Formula	Symmetry	System	Theory	Remark	Result
Ir(111) (clean surface)	-	Cl atom (bonded to 3 Ir of the surface; one of 2 alike) of reacted PCl3 (split into ClP (on Ir) and 2 × Cl (on Ir)), surface coverage 0.98 nm⁻²	PBEsol ΔSCF on r²SCAN+rVV10 geometries	not checked against measurements; other products may be lower	Cl 2p3/2 XPS chemical shift referenced to Cl bonded to P in the free PCl3 molecule after addition of the adsorbate-free surface's work function -1.97 eV
gallium zinc oxide (amorphous, 1 Ga per 5 Zn)	-	O atom (bonded to 1 Ga and 3 Zn; 2.83 Å from the defect) at an O vacancy holding one H (charge +1; as H on metal; the missing O was bonded to 2 Ga and 1 Zn; nearest metals Ga at 1.7 Å, Zn at 1.8 Å, Ga at 3.0 Å, Zn at 3.5 Å and Zn at 3.5 Å)	LAK on r²SCAN geometries	such values missed their lab check; a learned potential made the glass; includes a lasting rearrangement of the glass	¹⁷O C_Q 2.60 MHz
Ti_Al substitution at the CSL Σ9 (221)[1-10] symmetric tilt boundary in NiAl (CsCl structure)	-	Al substitutional site, 2.7 Å off the boundary plane, 1 solute/0.74 nm²	DFT-r2SCAN	not checked against measurements	E_seg relative to a substitutional site in bulk NiAl (negative if bound) -0.36 eV
layered hexagonal phase of AlN with an yttrium cation fraction of 16.7%, constrained to stay flat	-	pinned to the wurtzite polymorph's (0001) surface mesh, biaxial in-plane strain of +2%, cation disorder from a single Al40Y8N48 SQS	DFT-r2SCAN	not checked against measurements	energy relative to the wurtzite film 283.3 meV per formula unit
H-terminated Si(100)-(2×1) (one H per dimer atom)	-	band of the antisymmetric Mo-Cl stretch of Cl bonded to Mo (the lower in wavenumber of 2 such; one mode per cell) at the reacting site after the step Si-H* + MoCl5 → Si-MoCl4* + HCl, cell area 1.2 nm²	r²SCAN+rVV10	the product may have lower forms	average length of the stretching bonds 2.317 angstrom; Cartesian harmonic force constant k coupling the two atoms along their bond 8.8 eV/Å²
Mg2Ir5AlB2	P4/mbm	r2SCAN structure	DFT-HSE06	-	⟨v_F⟩ 8.05 ×10⁵ m/s
gaseous W(CO)(NO)	-	name: carbonyl(nitrosyl)tungsten	ωB97M-V//ωB97X-D3(BJ)	not checked against measurements; a ground state's spin is unsure; spin-contaminated	adiabatic IP 7.20 eV
sapphire (aluminium oxide)	-	oxygen–oxygen defect pair (O(i)–O(i)), charge +2, spin 1, about C1 symmetry, nucleus: O with 4 Al at 1.84 to 2.03 Å, 5.64 Å from the atom with the most spin	r²SCAN on HSE06 geometries	in a test radical the isotropic part was over 25% off the all-electron value	a_iso(¹⁷O) -11.6 MHz; anisotropic part b of the ¹⁷O hyperfine interaction (A∥ = a_iso + 2b) -7.39 MHz
bare Mo(110)	-	reaction MoO2Cl2 → MoO2Cl* + Cl* at a full inhibitor layer of 1,2,4-triazole (bound by triazole → C2H3N3*; 2.6 per nm²), 1.54 nm² cell	r²SCAN+rVV10	-	Bader charge of the reacting Cl atom at the transition state -0.64 e
dissociation of adsorbed N2 into 2 adsorbed N atoms on Rh(111) at an O precoverage of 9.9 nm⁻²	-	surface cell area 1.01 nm²	RPBE//rev-vdW-DF2	the barrier may be too high, as the path starts above the reactants' lowest state; the layer rearranges into a higher form than its reference, and a lower one may exist; the search may have missed a lower arrangement of the layer; it binds differently on the clean surface	change in transition-state energy from the clean surface, with both energies relative to the gas 2.21 eV
reduced-density amorphous InGaZnO4 (ρ = 4.75 g cm⁻³)	-	In atom (bonded to 4 O; 3.31 Å from the defect) at interstitial H (charge -1; as H on metal; nearest metals In at 1.8 Å, Ga at 2.7 Å, Zn at 2.8 Å, Ga at 3.1 Å and In at 3.3 Å)	DFT-r2SCAN	such values missed their lab check, which had only other elements; a learned potential made the glass; usually not the lowest form at this charge	¹¹⁵In NQCC (C_Q) 223 MHz; quadrupole asymmetry parameter η 0.85
interstitial H in amorphous In-Ga-Zn oxide (In:Ga:Zn = 10:1:1)	-	177-atom sample no. 2, Fermi level at the conduction band minimum, against ½H2	DFT-r2SCAN	a learned potential made the glass; not checked against measurements	formation energy at the most stable site in charge state +1 -1.74 eV; defect formation energy at the lowest-energy site (q = -1, only the hydride counted for q = -1) 1.02 eV
gas-phase dissociative ionization e⁻ + GaMe(OSiMe3) → Ga(OSiMe3)⁺ + CH3 + 2 e⁻	-	-	B2GP-PLYP-D3(BJ)//ωB97X-D3(BJ)	not checked against measurements	0 K thermochemical threshold energy 9.56 eV
bare Cu(111) versus amorphous SiO2 with 4.1 OH per nm²	-	initial uptake of Hf(NO3)4 after the inhibitor bis(dimethylamino)dimethylsilane (100 Pa; a layer with a one-molecule gap in each cell wherever it stays), precursor at 10 Pa	transition-state theory on optB88-vdW//r²SCAN+rVV10 (no better than guessing on published processes)	r2SCAN+rVV10 missed its lab check on sticking probabilities; first steps on ideal surfaces, not a film's selectivity; one patch of a glass that a learned potential made; the slab has a lower form; this approach missed its lab check on selectivity; uptake on Cu(111) may be too high; uptake on SiO2 may be too high	log10 of the Cu(111)/SiO2 uptake rate ratio at 150 °C 0.0; log10 of the Cu(111)/SiO2 uptake rate ratio at 250 °C 0.2; log10 of the Cu(111)/SiO2 uptake rate ratio at 350 °C 0.9
gas-phase dissociative electron attachment e⁻ + TaEt → Ta⁻ + C2H5	-	-	r²SCAN-D4//ωB97X-D3(BJ)	not checked against measurements; an atom's spin-orbit lowering may be too small	0 K thermochemical threshold energy 2.09 eV
ZrO2 (polar orthorhombic, Pca2_1) co-doped with La on 6.25% and Si on 3.12% of cation sites, with charge-compensating vacancies on 1.56% of the O sublattice	-	stress-free, one Zr29La2SiO63 SQS, most favourable unconstrained ferroelectric reversal path identified in a cell of 32 f.u.	DFT-PBEsol	not checked against measurements; its saddle is one of uniform reversal	polarization switching barrier 25.6 meV per formula unit